At the DFT-r2SCAN level, a neutral vacant F site (Va_F) in Al1 Ba1 F5 (No. 19) (under F-rich growth conditions, 4a site at x = 0.11, y = 0.65, z = 0.33) shows a unrelaxed formation energy of 6.99 eV and a change of net moment of 1 μB. At the DFT-r2SCAN level, a neutral vacant Si site (Va_Si) in Mn1 Si1 Zr1 (No. 62) (silicon-rich environment) shows a unrelaxed formation energy of 4.00 eV and a change of net moment of 1.3 μB. At the r2SCAN+rVV10 level, a neutral vacant Au site (Va_Au) in Au3 Bi4 Pr3 (No. 220) (gold-rich environment) shows a unrelaxed formation energy of 1.27 eV. At the DFT-r2SCAN level, a neutral Sr vacancy in Sr4Ru3O10 (Cmce) (site 8d at 0.3 0 0, Sr-rich) shows a unrelaxed formation energy of 6.55 eV and a change of net moment of 2 μB. According to DFT-r2SCAN, a neutral vacant Ca site (Va_Ca) in Ca1 Pt1 Sn1 (No. 62) (calcium-rich environment) has a unrelaxed formation energy of 3.24 eV and a change of net moment of 0.0 μB. At the DFT-r2SCAN level, a neutral Rh vacancy in Ti2Rh (I4/mmm) (Rh-rich) shows a unrelaxed formation energy of 3.15 eV and a change of net moment of 0.0 μB. According to r2SCAN+rVV10, a neutral As vacancy in Rb3BAs2 (C2/c) (As-rich) has a unrelaxed formation energy of 3.95 eV and a change of net moment of 1 μB. According to DFT-r2SCAN, a neutral vacant Pt site (Va_Pt) in Al1 Pt2 Sr1 Zn1 (No. 119) (platinum-rich environment) has a unrelaxed formation energy of 2.50 eV and a change of net moment of 0.0 μB. At the DFT-r2SCAN level, a neutral vacant Nb site (Va_Nb) in Nb4 Si5 V2 (No. 72) (8j, frac. coords. 0.25 0.44 0, μ_Nb at the Nb-rich limit) shows a unrelaxed formation energy of 3.11 eV and a change of net moment of 0.0 μB. At the DFT-r2SCAN level, a neutral O vacancy in Ag3PO4 (P-43n) (O-rich) shows a unrelaxed formation energy of 4.01 eV and a change of net moment of 0.0 μB. According to DFT-r2SCAN, a neutral vacant Bi site (Va_Bi) in Bi1 O2 (No. 15) (Bi-rich growth conditions, 4c site at fractional coordinates (0.25, 0.25, 0)) has a unrelaxed formation energy of 11.78 eV and a change of net moment of 1 μB. At the DFT-r2SCAN level, a neutral vacant Nb site (Va_Nb) in Nb2SnC MAX phase (No. 194) (niobium-rich environment) shows a unrelaxed formation energy of 2.92 eV and a change of net moment of 0.0 μB. At the DFT-r2SCAN level, a neutral vacant Ni site (Va_Ni) in Ni2 P2 Sr1 (No. 139) (nickel-rich environment) shows a unrelaxed formation energy of 1.46 eV and a change of net moment of 0.0 μB. According to DFT-r2SCAN, a neutral vacant Ni site (Va_Ni) in ordered NiGe0.125Si0.875 (No. 2) (2i site at (0.03, 0.33, 0.37), Ni-rich conditions) has a unrelaxed formation energy of 2.01 eV and a change of net moment of 0.0 μB. At the r2SCAN+rVV10 level, a neutral vacant S site (Va_S) in Cu2 Hg1 S1 Sn1 Te3 (No. 8) (sulfur-rich environment) shows a unrelaxed formation energy of 2.93 eV and a change of net moment of 0.0 μB. According to DFT-r2SCAN, a neutral vacant Ni site (Va_Ni) in As2 Ni2 Sr1 (No. 139) (nickel-rich environment) has a unrelaxed formation energy of 0.69 eV and a change of net moment of 0.0 μB. At the DFT-r2SCAN level, a neutral vacant O site (Va_O) in Li7 O6 Ta1 (No. 146) (9b lattice site, (x, y, z) = (0.05, 0.68, 0.09), O-rich chemical potential limit) shows a unrelaxed formation energy of 7.15 eV and a change of net moment of 0.0 μB. At the DFT-r2SCAN level, a neutral vacant Nb site (Va_Nb) in Nb1 O4 Ru1 (No. 109) (niobium-rich environment) shows a unrelaxed formation energy of 12.12 eV and a change of net moment of -3 μB. According to DFT-r2SCAN, a neutral vacant S site (Va_S) in Co1 S8 Ti4 (No. 12) (4i site at (0.46, 0, 0.67), S-rich conditions) has a unrelaxed formation energy of 3.47 eV and a change of net moment of -1.8 μB. At the DFT-r2SCAN level, a neutral O vacancy in MgSO4 (Cmcm) (site 8f at 0 0.25 0.06, O-rich) shows a unrelaxed formation energy of 3.35 eV and a change of net moment of 0.0 μB. At the DFT-r2SCAN level, a neutral vacant Co site (Va_Co) in Co1 Fe7 (No. 229) (cobalt-rich environment) shows a unrelaxed formation energy of 3.10 eV and a change of net moment of -1.1 μB. According to DFT-r2SCAN, a neutral vacant Tl site (Va_Tl) in F6 Fr2 In1 Tl1 (No. 225) (thallium-rich environment) has a unrelaxed formation energy of 3.46 eV and a change of net moment of 1 μB. At the DFT-r2SCAN level, a neutral vacant Mn site (Va_Mn) in Al3 Mn2 (No. 213) (manganese-rich environment) shows a unrelaxed formation energy of 1.22 eV and a change of net moment of 3.3 μB. According to DFT-r2SCAN, a neutral vacant Y site (Va_Y) in F8 Sr1 Y2 (No. 12) (yttrium-rich environment) has a unrelaxed formation energy of 21.65 eV and a change of net moment of 1 μB. At the DFT-r2SCAN level, a neutral vacant Au site (Va_Au) in Au1 Ce1 Sn1 (No. 186) (gold-rich environment) shows a unrelaxed formation energy of 1.69 eV. At the DFT-r2SCAN level, a neutral vacant Fe site (Va_Fe) in Fe6 Ge4 Sc1 (No. 166) (iron-rich environment) shows a unrelaxed formation energy of 1.27 eV and a change of net moment of 3 μB. According to DFT-r2SCAN, a neutral vacant Al site (Va_Al) in D019 La3Al (aluminum-rich environment) has a unrelaxed formation energy of 2.77 eV. At the DFT-r2SCAN level, a neutral vacant P site (Va_P) in Ni5 P3 Sr1 (No. 63) (Wyckoff site 8f, x = 0, y = 0.38, z = 0.54, P-rich chemical potential) shows a unrelaxed formation energy of 3.22 eV and a change of net moment of 0.0 μB. At the r2SCAN+rVV10 level, a neutral Se vacancy in BaSe2 (C2/c) (Se-rich) shows a unrelaxed formation energy of 1.36 eV and a change of net moment of 0.0 μB. According to DFT-r2SCAN, a neutral vacant Gd site (Va_Gd) in Gd2 O7 Sn2 (No. 227) (gadolinium-rich environment) has a unrelaxed formation energy of 15.84 eV and a change of net moment of 6 μB. According to DFT-r2SCAN, a neutral La vacancy in RbLaO2 (R-3m) (La-rich) has a unrelaxed formation energy of 13.88 eV and a change of net moment of 1 μB. At the r2SCAN+rVV10 level, a neutral Si vacancy in InSiTe (R-3m) (Si-rich) shows a unrelaxed formation energy of 3.54 eV.